Computed values

the reaction MoOF3* → MoF3* + O* on Mo(321) | RPBE//rev-vdW-DF2 (remark: this method puts whole depositions too far uphill) | reaction energy (each species adsorbed separately): -0.45 eV
(10-10)-oriented ruthenium with a clean surface, etch step HBr(g) → Br (on 2 Ru) + H (on 3 Ru) (HBr breaking its H-Br bond), 0.92 nm² cell | r²SCAN+rVV10 (remark: not checked against measurements; its electronic state is in doubt; r2SCAN+rVV10's magnetism here may be an artefact) | reaction energy (from the separated reactants to the product): -2.76 eV
the reaction NHNH* → 2 NH* on Rh(111) | optB88-vdW//rev-vdW-DF2 (remark: not checked against measurements) | reaction energy (each species adsorbed separately): -1.72 eV
Ir(211): P2* → 2 P* | RPBE//rev-vdW-DF2 (remark: not checked against measurements; a pose with a barely broken bond is lower) | reaction energy (each species adsorbed separately): -1.46 eV
a-SiO<sub>2</sub> with an OH site density of 4.1 sites/nm², reaction O-[C6H15Si]* + HfCp(NMe2)3 → O-Hf(C5H5)(NMe2)2* + [C6H15Si]NMe2 (HfCp(NMe2)3 = (cyclopentadienyl)tris(dimethylamido)hafnium) at a full inhibitor layer of butyl(dimethylamino)dimethylsilane (bound by SiMe2(nBu)(NMe2) + H* → SiC6H15* + C2H7N; 2.1 per nm²), 1.45 nm² cell | HSE06-D3(BJ)//r²SCAN+rVV10 (remark: not checked against measurements; a spectator ligand has slipped on or left its metal; one patch of a glass that a learned potential made; the slab has a lower form) | reaction energy (from the separated reactants to the adsorbed products): 1.73 eV
elementary step AlHBr* → AlH* + Br* on the Al-terminated (110) surface of γ-TiAl | rev-vdW-DF2 (remark: this method puts whole depositions too far uphill) | reaction energy (each species adsorbed separately): 0.12 eV
step in which adsorbed MoO<sub>2</sub>Br<sub>2</sub> and adsorbed SiCl<sub>3</sub> react to give adsorbed MoO<sub>2</sub>Br and adsorbed SiBrCl<sub>3</sub> on Si-terminated tetragonal MoSi<sub>2</sub>(112) | optB88-vdW//rev-vdW-DF2 (remark: this method puts whole depositions too far uphill; the surface itself rearranges) | reaction energy (each species adsorbed separately): 0.53 eV
amorphous Si3N4 with 4.3 NH2 and 4.3 NH per nm², reaction [C5H7O2]* + Ru(chd)(CO)3 → [C5H7O2]Ru(chd)(CO)2* + CO (Ru(chd)(CO)3 = tricarbonyl(1,3-cyclohexadiene)ruthenium) at a full inhibitor layer of acetylacetone (enol) (bound by Hacac + NH2* → C5H7O2* + NH3; 3.4 per nm²), less one molecule per cell,, 1.16 nm² cell | ωB97M-V//r²SCAN+rVV10 (remark: not checked against measurements; its edge-sharing tetrahedra may be unusually reactive; one patch of a glass that a learned potential made; the separated products may be too high; the slab has a lower form) | reaction energy (from the separated reactants to the separated products): 0.56 eV
dissociation of adsorbed CH<sub>3</sub>N into adsorbed CH<sub>3</sub> and N on W(110) | rev-vdW-DF2 (remark: not checked against measurements) | reaction energy (each species adsorbed separately): -0.51 eV
the reaction TiF4* + Si* → TiF3* + SiF* on Si-terminated C54-TiSi2(111) precovered with 8.8 Si per nm², 1.36 nm² cell | optB88-vdW//rev-vdW-DF2 (remark: this method puts whole depositions too far uphill) | reaction energy (each species adsorbed separately): -0.12 eV